First-principles data

| compound | space group | system | method | substitutional energy [eV] |
|---|---|---|---|---|
| FeV2O4 | Fd-3m | Cd incorporated on the vanadium sublattice, 1 out of 8 | PBEsol | 2.6 |